Relaxed structures from a DFT study of a Si vacancy near the interface of SiO2 on 4H-SiC(11-20)

They can include metastable forms and reference structures, such as a clean host or a free molecule. Learned potentials proposed many of the starting structures, and made any amorphous part.

A periodic cell (C160H8O114Si211, charge -2, net moment 2 μB), relaxed in HSE06:
493
Lattice="10.6618 10.0772 0 -10.6618 10.0772 0 0.455 0.5969 26.1351" pbc="T T T"
C -2.558 12.191 0.542
C 8.104 12.191 0.542
C -4.246 9.519 0.623
C 6.415 9.52 0.62
Si -7.861 10.228 0.636
Si 2.799 10.226 0.635
C -7.835 12.152 0.594
C 2.826 12.151 0.596
Si 4.571 5.186 0.738
C -6.111 7.075 0.667
C 4.549 7.075 0.666
Si -4.318 7.62 0.679
Si 6.342 7.62 0.675
Si -2.545 10.286 0.734
Si 8.117 10.286 0.733
Si 4.572 15.264 0.739
Si 1.024 2.634 0.78
C 0.935 4.53 0.792
C -4.325 4.595 0.838
Si -0.739 5.351 0.808
C -0.612 7.22 0.753
C -9.583 9.513 0.761
C 1.077 9.512 0.76
Si 1.024 12.712 0.782
Si -4.332 12.803 0.785
Si 6.331 12.803 0.787
C 0.935 14.608 0.79
C -4.326 14.673 0.83
Si -0.74 15.429 0.804
C -0.611 17.298 0.751
Si 1.174 7.669 0.906
Si 1.175 17.746 0.905
Si 0.128 0.169 2.236
Si -1.641 2.727 2.154
C -3.39 7.106 2.231
C 7.272 7.107 2.226
Si -1.614 7.77 2.249
C -6.988 9.614 2.203
C 3.673 9.614 2.201
C -1.647 9.657 2.241
C 9.016 9.657 2.239
Si -5.213 10.224 2.173
Si 0.127 10.246 2.236
Si 5.448 10.223 2.171
Si -6.964 12.742 2.198
Si 3.697 12.742 2.197
Si -1.642 12.805 2.154
Si -1.614 17.847 2.246
C 0.12 2.053 2.268
C 3.684 4.549 2.25
C -1.634 4.618 2.283
Si -3.411 5.223 2.327
Si 1.912 5.159 2.303
Si -6.942 7.711 2.261
Si 3.72 7.71 2.261
C -5.201 12.111 2.265
C 0.119 12.13 2.268
C 5.461 12.111 2.266
C 3.685 14.626 2.251
C -1.634 14.696 2.278
Si 1.912 15.236 2.301
Si -3.412 15.3 2.32
C 1.985 7.029 2.383
C 1.986 17.107 2.381
C -4.305 9.615 3.73
C 6.356 9.615 3.726
C -7.869 12.134 3.745
C 2.792 12.134 3.743
C -2.529 12.164 3.726
C 8.133 12.163 3.726
Si 1.013 2.678 3.805
C -4.313 4.57 3.821
C 1.017 4.559 3.826
Si -0.749 5.211 3.82
Si 4.579 5.196 3.794
C -6.047 7.097 3.779
C -0.744 7.113 3.79
C 4.614 7.097 3.778
Si -4.281 7.731 3.776
Si 1.038 7.717 3.836
Si 6.381 7.73 3.773
C -9.633 9.607 3.769
C 1.028 9.607 3.769
Si -7.86 10.243 3.759
Si 2.8 10.242 3.757
Si -2.535 10.272 3.771
Si 8.127 10.27 3.77
Si -4.312 12.759 3.793
Si 1.011 12.755 3.804
Si 6.35 12.757 3.793
C -4.312 14.648 3.809
C 1.018 14.636 3.823
Si -0.75 15.289 3.817
Si 4.579 15.275 3.793
C -0.743 17.191 3.786
Si 1.037 17.795 3.834
Si 0.133 0.166 5.317
C 0.128 2.057 5.329
Si -1.645 2.691 5.301
C -1.644 4.578 5.335
C 3.688 4.572 5.321
Si -3.417 5.207 5.345
C -3.406 7.102 5.312
C 7.257 7.104 5.304
Si -6.96 7.723 5.316
Si -1.636 7.733 5.326
Si 3.702 7.719 5.318
C -6.972 9.611 5.295
C -1.649 9.624 5.303
C 3.688 9.611 5.292
C 9.014 9.624 5.301
Si -5.197 10.246 5.295
Si 0.132 10.244 5.317
Si 5.463 10.242 5.29
C -5.198 12.135 5.317
C 0.127 12.134 5.327
C 5.462 12.135 5.316
Si -6.975 12.76 5.303
Si -1.648 12.771 5.303
Si 3.684 12.758 5.299
C 3.689 14.649 5.319
C -1.641 14.657 5.329
Si -3.42 15.282 5.338
Si 1.914 15.278 5.347
Si -1.637 17.808 5.323
Si 1.916 5.2 5.351
C 1.924 7.096 5.352
C 1.926 17.174 5.35
C -6.072 7.098 6.841
C 4.588 7.098 6.841
Si -4.3 7.728 6.849
Si 6.363 7.722 6.846
C -9.639 9.615 6.85
C -4.309 9.612 6.831
C 1.019 9.614 6.849
C 6.351 9.616 6.825
Si -7.862 10.246 6.845
Si 2.797 10.242 6.841
Si 8.126 10.247 6.846
Si -2.536 10.253 6.848
C -7.867 12.138 6.835
C -2.536 12.143 6.838
C 2.793 12.137 6.831
C 8.125 12.142 6.837
C -4.3 14.656 6.843
C -0.743 17.183 6.849
Si 1.021 2.686 6.871
C -4.306 4.574 6.866
C 1.018 4.573 6.872
Si -0.75 5.208 6.868
Si 4.587 5.199 6.869
C -0.747 7.104 6.854
Si 1.03 7.725 6.877
Si -4.315 12.772 6.868
Si 1.015 12.763 6.87
Si 6.349 12.762 6.859
C 1.025 14.651 6.868
Si -0.754 15.285 6.867
Si 4.583 15.281 6.858
Si 1.03 17.803 6.874
C 0.127 2.064 8.405
Si -1.647 2.687 8.389
C -1.64 4.576 8.392
C 3.679 4.578 8.39
Si -3.414 5.206 8.4
Si 1.921 5.203 8.409
C -3.41 7.1 8.379
C 1.919 7.101 8.398
C 7.255 7.104 8.362
Si -6.965 7.724 8.378
Si -1.636 7.73 8.392
Si 3.699 7.717 8.382
C -6.976 9.609 8.375
C -1.649 9.616 8.379
C 3.682 9.611 8.37
C 9.016 9.618 8.375
Si 0.126 10.249 8.395
Si 5.458 10.245 8.375
Si -5.201 10.252 8.381
C -5.202 12.13 8.391
C 0.124 12.141 8.403
C 5.456 12.141 8.386
Si -6.97 12.77 8.384
Si -1.654 12.774 8.395
Si 3.679 12.76 8.376
C 3.695 14.649 8.384
C -1.638 14.656 8.38
Si -3.426 15.28 8.424
Si 1.92 15.282 8.404
C 1.925 17.178 8.394
Si -1.641 17.802 8.389
Si 0.129 20.325 8.395
C -4.341 14.635 9.828
C -4.303 4.571 9.93
C 1.03 4.577 9.944
Si -0.74 5.206 9.925
Si 4.632 5.197 9.943
C -6.069 7.094 9.896
C -0.739 7.101 9.918
C 4.589 7.097 9.893
Si -4.296 7.73 9.914
Si 1.036 7.725 9.935
Si 6.368 7.703 9.904
C -9.644 9.621 9.927
C -4.317 9.613 9.914
C 1.012 9.616 9.927
C 6.34 9.621 9.899
Si -7.867 10.246 9.918
Si 2.79 10.237 9.916
Si 8.119 10.238 9.917
Si -2.545 10.256 9.918
C -7.872 12.135 9.905
C -2.546 12.14 9.92
C 2.784 12.131 9.897
C 8.119 12.139 9.919
Si 6.343 12.757 9.936
C 1.04 14.654 9.928
Si -0.757 15.289 9.914
Si 4.584 15.278 9.925
C -0.729 17.182 9.906
Si 1.033 17.805 9.929
Si 1.022 2.691 9.954
Si -4.311 12.82 9.953
Si 1.006 12.768 9.954
C -3.382 7.099 11.436
C 7.291 7.283 11.419
Si -6.96 7.714 11.424
Si 3.715 7.698 11.429
C -1.659 9.618 11.448
C 3.676 9.597 11.447
C 9.021 9.628 11.444
Si 5.444 10.237 11.448
Si -6.978 12.765 11.44
Si 3.665 12.751 11.428
C -1.454 14.598 11.447
Si -1.603 17.797 11.45
C 0.115 2.083 11.509
Si -1.657 2.685 11.458
C -1.63 4.574 11.45
C 3.704 4.562 11.465
Si -3.405 5.203 11.46
Si 1.949 5.204 11.483
C 1.931 7.1 11.458
Si -1.613 7.736 11.456
C -6.982 9.601 11.45
Si -5.217 10.268 11.453
Si 0.116 10.256 11.471
C -5.213 12.146 11.476
C 0.106 12.147 11.507
C 5.441 12.137 11.472
Si -1.688 12.777 11.465
C 3.694 14.634 11.454
Si 1.921 15.283 11.475
C 1.931 17.179 11.454
Si 0.125 20.339 11.47
C -6.012 7.028 12.889
C 4.647 7.024 12.896
Si -4.282 7.742 12.943
Si 6.386 7.698 12.947
C -7.923 12.112 12.919
C 2.729 12.108 12.904
C -4.287 4.562 13.009
C 1.077 4.622 13.05
Si 4.64 5.13 13.021
Si -0.708 5.227 12.962
C -0.709 7.109 12.996
Si 1.076 7.739 13.008
C -4.361 9.623 12.983
C 0.996 9.615 13.002
C 6.299 9.624 12.983
Si -7.892 10.236 12.986
Si -2.586 10.236 12.98
Si 2.764 10.226 12.979
Si 8.079 10.212 12.973
C -2.586 12.119 12.995
C 8.081 12.117 12.984
Si 6.326 12.753 13.028
Si 4.595 15.23 12.995
Si -0.732 15.309 12.975
C -0.704 17.19 12.998
Si 1.069 17.818 13.005
C 1.003 19.697 13.003
Si 1.025 2.725 13.061
Si -4.345 12.803 13.051
Si 1.007 12.801 13.053
C 1.087 14.699 13.054
C -4.364 14.574 13.222
Si -1.689 2.726 14.426
Si -6.805 7.675 14.385
Si 3.86 7.674 14.383
Si 3.566 12.668 14.421
Si -1.696 12.818 14.431
C -1.633 4.607 14.466
Si -3.38 5.297 14.48
C -3.405 7.155 14.489
C 2.07 7.208 14.531
C 7.26 7.155 14.503
Si -1.647 7.703 14.512
C -6.945 9.511 14.475
C 3.71 9.522 14.475
C -1.68 9.554 14.455
C 8.986 9.552 14.455
Si 0.028 10.22 14.498
Si 10.692 10.215 14.497
Si -7.087 12.681 14.45
C -1.624 14.688 14.487
Si -3.415 15.35 14.502
C 2.076 17.281 14.524
Si -1.652 17.767 14.514
C 0.054 2.038 14.584
C 3.689 4.506 14.607
Si 1.992 5.321 14.608
Si -5.221 10.221 14.578
Si 5.443 10.213 14.564
C -5.313 12.088 14.568
C 0.056 12.115 14.583
C 5.352 12.115 14.558
C 3.727 14.572 14.581
Si 1.99 15.4 14.59
H -2.172 9.933 15.358
H 8.487 9.929 15.354
H -7.79 12.155 15.639
H 2.875 12.165 15.624
O -5.906 7.253 15.723
O 4.746 7.283 15.735
O -4.23 5.006 15.848
O 0.936 5.076 15.827
O -0.988 6.925 15.847
O -7.602 9.471 15.786
O -4.466 9.45 15.83
O 3.044 9.497 15.778
O 6.192 9.466 15.823
O -5.125 12.804 15.82
O 0.969 15.144 15.827
O -0.951 17.004 15.842
Si -0.664 5.32 15.899
Si 1.781 8.419 15.94
O 0.549 9.465 15.853
O 5.475 12.767 15.855
Si -5.617 14.39 15.942
Si -0.645 15.393 15.898
Si 1.782 18.487 15.94
O 0.563 19.547 15.851
O 0.324 2.439 15.975
Si -4.373 7.812 15.956
Si 6.294 7.812 15.954
O -2.193 12.413 15.966
O 8.446 12.418 15.951
O 0.346 12.513 15.97
Si 4.99 14.352 15.969
O -4.195 15.182 15.976
Si -0.987 2.818 16.92
Si -0.961 12.897 16.921
O -1.082 4.432 17.205
O -1.035 14.51 17.218
O 1.665 7.643 17.347
O 1.666 17.71 17.346
O 4.361 4.567 17.395
O -3.741 7.488 17.427
O 6.93 7.533 17.433
O 4.369 14.67 17.418
O -0.985 2.089 18.33
O -0.951 12.165 18.332
Si 1.718 7.811 18.941
Si -3.512 8.12 18.907
Si 7.154 8.145 18.913
Si -6.113 14.356 18.949
Si 1.719 17.883 18.939
O -2.07 8.868 18.983
O 8.594 8.9 18.995
Si 4.55 14.356 18.977
O -7.37 8.046 19.241
O 3.29 8.051 19.246
O -4.817 9.053 19.158
O 5.847 9.071 19.177
O -6.633 12.887 19.303
O 4.005 12.893 19.301
O 0.612 8.927 19.355
O -4.561 14.431 19.375
O 6.108 14.408 19.376
O 0.617 18.999 19.354
O -6.955 10.438 19.64
O 3.702 10.443 19.634
O 3.715 5.314 19.847
O 1.383 6.49 19.827
O 1.389 16.561 19.827
Si -1.339 2.136 19.896
Si -6.264 9.029 19.866
Si 4.395 9.035 19.871
Si -1.343 12.213 19.888
O 3.73 15.399 19.873
Si -0.842 9.224 19.998
Si -0.833 19.308 20.004
O -3.478 7.081 20.139
O 7.198 7.1 20.142
O -2.89 12.569 20.121
O 7.775 12.553 20.152
O 1.729 2.016 20.266
Si -7.344 11.835 20.258
Si 3.306 11.833 20.26
O 1.718 12.085 20.272
O -0.999 10.756 20.445
O 9.698 10.765 20.454
Si -3.788 13.796 20.639
O -0.483 3.223 20.723
O -0.492 13.289 20.738
Si 6.876 13.784 20.654
Si 2.461 5.717 20.765
Si 2.459 15.794 20.777
Si 0.996 3.004 21.31
O -2.928 4.88 21.338
Si 0.989 13.076 21.316
O -2.927 14.964 21.33
O 1.74 4.428 21.401
O -0.935 8.441 21.401
O -6.073 8.659 21.427
O 4.578 8.671 21.434
O 1.741 14.499 21.4
O -0.927 18.522 21.405
Si -3.49 6.366 21.585
Si -3.485 16.45 21.579
O -6.923 11.87 21.814
O 3.735 11.869 21.814
O -4.825 13.318 21.762
O 5.825 13.321 21.766
O 3.027 6.614 21.996
O 3.021 16.694 22.007
O -5.004 6.377 22.169
O 5.662 6.388 22.162
Si -6.259 7.376 22.389
Si 4.403 7.379 22.386
O -2.552 7.023 22.722
Si -5.644 12.299 22.68
Si 5.012 12.294 22.683
O -2.546 17.101 22.723
O 1.013 2.332 22.792
Si -1.672 8.37 22.826
O 1.016 12.405 22.798
Si -1.669 18.448 22.828
O -4.749 11.017 23.018
O 5.914 11.017 23.015
O -2.669 9.589 23.156
O 7.995 9.591 23.154
O -6.274 7.886 23.917
O 4.384 7.881 23.917
O -0.533 8.285 23.98
Si -3.46 10.749 23.953
Si 7.203 10.749 23.951
O -2.569 12.104 23.963
O 8.091 12.107 23.962
O -6.121 12.997 24.043
O 4.537 12.99 24.048
O -0.53 18.365 23.981
O -0.617 3.777 24.077
O -0.615 13.853 24.079
Si 0.864 3.144 24.179
Si 0.865 13.22 24.182
O 2.23 4.025 24.362
O 2.23 14.103 24.364
O -3.062 4.559 24.466
O -3.06 14.635 24.461
Si -2.009 3.306 24.782
Si -2.009 13.382 24.781
Si 3.644 3.666 25.14
Si 3.643 13.742 25.143
Si -6.704 8.345 25.394
Si 3.956 8.342 25.393
Si -0.362 8.976 25.425
O -4.176 10.473 25.406
O 6.486 10.476 25.404
Si -0.36 19.055 25.425
Si -2.89 5.788 25.537
O -3.213 7.406 25.486
O 7.447 7.408 25.481
O -6.792 9.981 25.498
O 3.869 9.98 25.496
O -1.515 10.107 25.548
O 9.147 10.109 25.547
Si -2.891 15.866 25.531
O 0.77 2.453 25.643
O 4.32 5.091 25.553
O 0.963 9.951 25.553
O 0.772 12.528 25.645
O 4.324 15.166 25.553
O 0.964 20.031 25.554
O -1.283 5.644 25.708
O 2.468 7.742 25.721
H -4.642 12.966 25.749
O -1.283 15.725 25.703
O 2.47 17.82 25.72
H 6.018 12.969 25.751
H 1.913 5.527 26.058
H 1.915 15.604 26.056

A periodic cell (C160H8O114Si211, charge -3, net moment 1 μB), relaxed in HSE06:
493
Lattice="10.6618 10.0772 0 -10.6618 10.0772 0 0.455 0.5969 26.1351" pbc="T T T"
C -2.558 12.191 0.542
C 8.104 12.191 0.543
C -4.247 9.518 0.623
C 6.414 9.519 0.622
Si -7.862 10.226 0.638
Si 2.8 10.224 0.638
C 2.825 12.15 0.597
C -7.836 12.15 0.593
Si 4.571 5.185 0.739
C -6.112 7.073 0.668
C 4.549 7.074 0.666
Si -4.319 7.619 0.681
Si 6.342 7.619 0.678
Si -2.545 10.285 0.736
Si 8.116 10.284 0.737
Si 4.571 15.262 0.742
Si 1.023 2.633 0.781
C 0.933 4.528 0.792
C -4.326 4.594 0.839
Si -0.74 5.349 0.81
C -0.613 7.219 0.753
C -9.584 9.512 0.762
C 1.077 9.511 0.761
Si 1.023 12.71 0.784
Si -4.332 12.802 0.786
Si 6.33 12.801 0.789
C 0.934 14.606 0.792
C -4.326 14.672 0.829
Si -0.741 15.427 0.807
C -0.612 17.297 0.752
Si 1.174 7.667 0.908
Si 1.174 17.745 0.908
Si 0.127 0.168 2.24
Si -1.642 2.725 2.157
C 3.683 4.548 2.249
C -3.39 7.105 2.231
C 7.271 7.106 2.227
C -6.988 9.613 2.203
C 3.673 9.613 2.202
C -1.647 9.655 2.24
C 9.015 9.656 2.24
Si -5.214 10.223 2.175
Si 0.127 10.245 2.239
Si 5.448 10.221 2.175
Si -6.966 12.741 2.2
Si 3.696 12.74 2.201
Si -1.643 12.804 2.158
C 0.119 2.052 2.268
C -1.635 4.617 2.283
Si -3.412 5.222 2.329
Si 1.912 5.157 2.305
Si -6.943 7.71 2.264
Si 3.72 7.708 2.264
Si -1.615 7.769 2.251
C -5.202 12.11 2.264
C 0.118 12.129 2.269
C 5.459 12.11 2.266
C 3.684 14.625 2.251
C -1.635 14.695 2.279
Si 1.911 15.235 2.305
Si -3.413 15.299 2.322
Si -1.615 17.845 2.251
C 1.984 7.028 2.382
C 1.985 17.106 2.383
C -4.305 9.613 3.729
C 6.355 9.614 3.727
C -7.87 12.132 3.743
C 2.791 12.132 3.744
C -2.53 12.162 3.726
C 8.131 12.162 3.726
Si 1.012 2.676 3.807
C -4.314 4.568 3.821
C 1.016 4.558 3.825
Si -0.75 5.21 3.822
Si 4.579 5.194 3.797
C -6.048 7.096 3.78
C -0.744 7.112 3.79
C 4.613 7.096 3.779
Si -4.282 7.73 3.778
Si 1.038 7.716 3.839
Si 6.381 7.728 3.78
C -9.634 9.606 3.77
C 1.027 9.606 3.77
Si -7.862 10.242 3.762
Si 2.8 10.24 3.762
Si -2.536 10.271 3.774
Si 8.126 10.268 3.774
Si -4.314 12.758 3.796
Si 1.01 12.754 3.808
Si 6.349 12.755 3.795
C -4.313 14.647 3.807
C 1.017 14.635 3.825
Si -0.752 15.288 3.822
Si 4.577 15.273 3.796
C -0.744 17.19 3.788
Si 1.036 17.793 3.838
Si 0.131 0.165 5.321
C 0.126 2.055 5.328
Si -1.646 2.689 5.304
C -1.646 4.577 5.334
C 3.686 4.57 5.319
Si -3.419 5.205 5.346
C -3.405 7.099 5.311
C 7.255 7.103 5.308
Si -6.962 7.721 5.319
Si -1.636 7.732 5.328
Si 3.704 7.717 5.325
C -6.973 9.609 5.295
C -1.649 9.622 5.302
C 3.688 9.609 5.294
C 9.013 9.623 5.303
Si -5.198 10.244 5.297
Si 0.132 10.243 5.32
Si 5.464 10.238 5.297
C -5.199 12.133 5.314
C 0.125 12.133 5.328
C 5.461 12.134 5.316
Si -6.976 12.759 5.305
Si -1.65 12.771 5.308
Si 3.683 12.756 5.303
C 3.687 14.647 5.32
C -1.643 14.655 5.33
Si -3.424 15.281 5.343
Si -1.639 17.806 5.33
Si 1.916 5.198 5.353
C 1.924 7.095 5.352
Si 1.912 15.277 5.352
C 1.925 17.173 5.351
C -6.073 7.096 6.841
C 4.588 7.096 6.842
Si -4.3 7.724 6.849
C -4.308 9.605 6.827
C 1.019 9.613 6.85
C 6.35 9.614 6.828
Si -7.864 10.244 6.847
Si 2.798 10.24 6.847
C -7.87 12.135 6.833
C -2.538 12.141 6.838
C 2.791 12.136 6.831
C 8.124 12.142 6.837
C -4.302 14.655 6.839
Si 1.019 2.685 6.872
C -4.307 4.574 6.866
C 1.014 4.573 6.869
Si -0.752 5.207 6.869
Si 4.588 5.195 6.874
C -0.746 7.104 6.853
Si 1.033 7.724 6.881
Si 6.366 7.716 6.865
C -9.641 9.613 6.851
Si 8.125 10.244 6.853
Si -2.537 10.252 6.85
Si -4.32 12.772 6.873
Si 1.013 12.762 6.874
Si 6.347 12.761 6.862
C 1.022 14.65 6.871
Si -0.761 15.284 6.876
Si 4.581 15.28 6.861
C -0.745 17.182 6.852
Si 1.025 17.801 6.879
C 0.127 2.065 8.406
Si -1.648 2.686 8.392
C -1.641 4.576 8.391
C 3.67 4.576 8.384
Si -3.414 5.205 8.402
Si 1.923 5.203 8.408
C -3.409 7.099 8.377
C 1.923 7.101 8.398
C 7.254 7.098 8.374
Si -6.969 7.722 8.38
Si -1.636 7.729 8.393
Si 3.711 7.712 8.395
C -6.978 9.603 8.374
C -1.649 9.614 8.378
C 3.684 9.61 8.372
C 9.015 9.617 8.378
Si -5.205 10.245 8.376
Si 0.126 10.249 8.397
Si 5.462 10.244 8.385
C -5.209 12.109 8.38
C 0.123 12.14 8.403
C 5.454 12.144 8.385
Si -6.968 12.77 8.383
Si -1.658 12.775 8.401
Si 3.679 12.76 8.379
C 3.692 14.65 8.385
C -1.643 14.654 8.386
Si -3.445 15.266 8.45
Si 1.915 15.283 8.409
C 1.923 17.178 8.397
Si -1.649 17.797 8.4
Si 0.126 20.324 8.399
C -4.352 14.602 9.824
C -4.304 4.572 9.93
C 1.031 4.58 9.942
Si -0.738 5.207 9.925
Si 4.654 5.182 9.939
C -6.069 7.093 9.896
C -0.737 7.101 9.917
C 4.602 7.091 9.897
Si -4.297 7.729 9.914
Si 1.04 7.724 9.936
C -9.641 9.625 9.928
C -4.318 9.609 9.912
C 1.013 9.616 9.927
C 6.339 9.627 9.898
Si -7.867 10.247 9.918
Si 2.794 10.236 9.919
Si 8.118 10.236 9.927
Si -2.547 10.256 9.918
C -7.871 12.134 9.902
C -2.55 12.135 9.918
C 2.782 12.132 9.898
C 8.119 12.143 9.918
Si -4.322 12.826 9.941
Si 6.343 12.756 9.937
C 1.036 14.656 9.932
Si -0.765 15.302 9.919
Si 4.583 15.278 9.927
C -0.731 17.19 9.912
Si 1.024 17.808 9.933
Si 1.025 2.695 9.954
Si 6.405 7.689 9.962
Si 1.004 12.77 9.956
C -1.629 4.577 11.45
C -3.38 7.099 11.435
C 7.311 7.237 11.434
Si -6.962 7.715 11.424
Si 3.728 7.693 11.426
C -6.981 9.6 11.45
C -1.658 9.618 11.447
C 3.679 9.597 11.447
C 9.04 9.649 11.445
Si -6.974 12.767 11.438
Si 3.666 12.752 11.429
C 0.122 2.094 11.509
Si -1.655 2.685 11.458
C 3.705 4.559 11.461
Si -3.404 5.203 11.46
Si 1.956 5.205 11.48
C 1.935 7.102 11.457
Si -1.611 7.736 11.455
Si 5.451 10.236 11.45
Si -5.219 10.268 11.451
Si 0.117 10.257 11.47
Si 10.788 10.272 11.471
C -5.215 12.138 11.473
C 0.104 12.148 11.507
C 5.44 12.142 11.473
Si -1.695 12.776 11.464
C -1.437 14.593 11.456
C 3.692 14.636 11.455
Si 1.919 15.286 11.477
C 1.93 17.182 11.455
Si -1.652 17.807 11.454
C -6.011 7.03 12.888
C 4.659 7.028 12.893
Si -4.281 7.743 12.941
Si 6.423 7.698 12.902
C -7.921 12.114 12.919
C 2.729 12.11 12.905
C -4.286 4.565 13.01
C 1.081 4.627 13.049
Si 4.649 5.137 13.01
Si -0.705 5.23 12.959
C -0.706 7.112 12.995
Si 1.082 7.74 13.005
C -4.36 9.622 12.982
C 0.998 9.617 13.002
C 6.295 9.639 12.994
Si -7.891 10.239 12.985
Si -2.586 10.237 12.978
Si 2.769 10.227 12.977
Si 8.078 10.212 12.966
C -2.587 12.117 12.996
C 8.082 12.123 12.984
Si -4.349 12.799 13.046
Si 6.327 12.753 13.03
Si 4.596 15.232 12.994
Si -0.731 15.324 12.977
C -0.701 17.2 12.999
Si 1.062 17.824 13.002
C 1.007 19.703 13.004
Si 1.03 2.731 13.06
Si 1.006 12.805 13.052
C 1.089 14.703 13.057
C -4.37 14.559 13.24
Si -1.687 2.729 14.422
Si -6.805 7.676 14.382
Si 3.873 7.679 14.373
Si -7.084 12.685 14.448
Si 3.566 12.671 14.421
Si -1.698 12.824 14.428
C -1.63 4.611 14.465
Si -3.378 5.299 14.478
C -3.403 7.157 14.487
C 2.078 7.213 14.528
C 7.262 7.162 14.498
Si -1.645 7.706 14.509
C -6.942 9.511 14.474
C 3.714 9.527 14.476
C -1.678 9.556 14.454
C 8.988 9.558 14.453
Si 0.029 10.222 14.495
Si 10.691 10.219 14.494
C -1.621 14.692 14.487
Si -3.412 15.361 14.494
C 2.077 17.285 14.523
Si -1.652 17.772 14.508
C 0.056 2.043 14.583
C 3.692 4.51 14.603
Si 1.998 5.326 14.604
Si -5.219 10.221 14.577
Si 5.448 10.22 14.561
C -5.313 12.084 14.568
C 0.054 12.118 14.582
C 5.351 12.121 14.565
C 3.726 14.578 14.581
Si 1.989 15.405 14.589
H -2.17 9.937 15.355
H 8.485 9.934 15.351
H -7.787 12.162 15.638
H 2.872 12.174 15.624
O -5.905 7.254 15.723
O 4.748 7.29 15.735
O -4.229 5.013 15.848
O 0.94 5.084 15.825
O -0.988 6.93 15.847
O -7.598 9.473 15.786
O -4.464 9.45 15.83
O 3.044 9.505 15.778
O 6.192 9.475 15.828
O -5.116 12.805 15.815
O 0.971 15.15 15.83
O -0.949 17.011 15.845
Si -0.66 5.325 15.894
Si 6.298 7.819 15.941
Si 1.787 8.423 15.931
O 0.55 9.466 15.851
O 5.473 12.776 15.862
Si -5.603 14.395 15.925
Si -0.645 15.401 15.895
Si 1.782 18.493 15.933
O 0.566 19.555 15.853
O 0.327 2.445 15.976
Si -4.372 7.812 15.95
O -2.193 12.417 15.966
O 8.447 12.426 15.951
O 0.347 12.516 15.969
Si 4.99 14.361 15.966
O -4.185 15.19 15.978
Si -0.984 2.825 16.915
Si -0.96 12.905 16.915
O -1.077 4.439 17.205
O -1.032 14.515 17.219
O 1.669 7.65 17.343
O 1.67 17.718 17.344
O 4.371 4.565 17.385
O -3.744 7.491 17.428
O 6.927 7.541 17.431
O 4.372 14.68 17.419
O -0.987 2.097 18.328
O -0.948 12.172 18.33
Si 1.722 7.814 18.934
Si -3.513 8.124 18.904
Si 7.154 8.151 18.905
Si -6.106 14.354 18.935
Si 1.722 17.884 18.934
O -2.069 8.869 18.984
O 8.595 8.906 18.996
Si 4.554 14.357 18.974
O -7.366 8.04 19.245
O 3.295 8.047 19.247
O -4.815 9.059 19.162
O 5.85 9.081 19.183
O -6.613 12.879 19.296
O 4.018 12.889 19.297
O 0.617 8.929 19.357
O -4.558 14.44 19.375
O 6.111 14.412 19.379
O 0.621 19 19.358
O -6.965 10.434 19.64
O 3.691 10.441 19.631
O 3.711 5.302 19.84
O 1.386 6.492 19.82
O 1.391 16.562 19.822
Si -1.337 2.141 19.892
Si -6.265 9.03 19.865
Si 4.395 9.038 19.869
Si -1.342 12.218 19.882
O 3.73 15.39 19.879
Si -0.84 9.227 19.996
Si -0.83 19.312 20.002
O -3.479 7.084 20.137
O 7.2 7.107 20.137
O -2.889 12.573 20.121
O 7.777 12.555 20.158
O 1.737 2.031 20.26
Si -7.338 11.839 20.251
Si 3.309 11.835 20.255
O 1.723 12.099 20.269
O -0.998 10.76 20.441
O 9.704 10.771 20.45
Si -3.786 13.801 20.637
O -0.481 3.227 20.722
O -0.493 13.291 20.739
Si 6.878 13.787 20.656
Si 2.464 5.718 20.758
Si 2.459 15.797 20.776
Si 0.999 3.011 21.308
O -2.928 4.884 21.34
Si 0.989 13.082 21.316
O -2.925 14.969 21.328
O 1.737 4.438 21.405
O -0.933 8.447 21.401
O -6.072 8.664 21.428
O 4.577 8.678 21.434
O 1.733 14.508 21.407
O -0.925 18.53 21.405
Si -3.491 6.37 21.583
Si -3.483 16.456 21.573
O -6.917 11.872 21.809
O 3.74 11.867 21.809
O -4.821 13.323 21.762
O 5.826 13.325 21.768
O 3.032 6.616 21.987
O 3.02 16.699 22.004
O -5.004 6.381 22.169
O 5.665 6.395 22.158
Si -6.259 7.38 22.389
Si 4.404 7.383 22.383
O -2.552 7.028 22.719
Si -5.641 12.303 22.678
Si 5.013 12.295 22.683
O -2.545 17.106 22.718
O 1.016 2.335 22.789
Si -1.671 8.374 22.826
O 1.019 12.407 22.797
Si -1.668 18.452 22.827
O -4.746 11.021 23.018
O 5.916 11.019 23.016
O -2.668 9.592 23.154
O 7.996 9.594 23.154
O -6.275 7.887 23.918
O 4.382 7.882 23.916
O -0.534 8.288 23.98
Si -3.459 10.751 23.954
Si 7.204 10.751 23.954
O -2.567 12.106 23.963
O 8.091 12.109 23.963
O -6.123 12.999 24.04
O 4.533 12.988 24.047
O -0.531 18.367 23.981
O -0.617 3.776 24.076
O -0.614 13.852 24.078
Si 0.865 3.144 24.178
Si 0.866 13.22 24.183
O 2.23 4.026 24.361
O 2.231 14.104 24.365
O -3.061 4.559 24.466
O -3.058 14.637 24.46
Si -2.008 3.306 24.786
Si -2.008 13.383 24.784
Si 3.644 3.665 25.142
Si 3.643 13.741 25.146
Si -6.705 8.344 25.397
Si 3.955 8.342 25.394
Si -0.362 8.975 25.427
O -4.176 10.473 25.406
O 6.486 10.476 25.405
Si -0.361 19.054 25.428
Si -2.891 5.787 25.54
O -3.214 7.405 25.486
O 7.447 7.408 25.482
O -6.792 9.98 25.498
O 3.868 9.979 25.497
O -1.517 10.107 25.547
O 9.146 10.109 25.547
Si -2.891 15.866 25.533
O 0.771 2.453 25.641
O 4.321 5.09 25.552
O 0.961 9.952 25.554
O 0.772 12.529 25.645
O 4.325 15.165 25.554
O 0.962 20.03 25.554
O -1.283 5.643 25.708
O 2.467 7.742 25.72
H -4.641 12.969 25.747
O -1.282 15.724 25.703
O 2.469 17.82 25.72
H 6.019 12.97 25.751
H 1.912 5.526 26.058
H 1.915 15.602 26.058
